r2SCAN+rVV10//rev-vdW-DF2 gives the surface reaction Ru(dmbd)(CO)3* -> Ru(CO)3* + dmbd* over the (10-15) facet of Ru precovered with 5.9 CO per nm² (1.69 nm² cell, dmbd: 2,3-dimethylbutadiene) (remark: the same calculation in rev-vdW-DF2 missed its lab check on clean surfaces' barriers; the clean surface was searched harder than the layer; no saddle was found on the path) a difference in the proposed energy profile's maximum, precovered minus clean surface, with the gas phase as energy zero of 1.12 eV.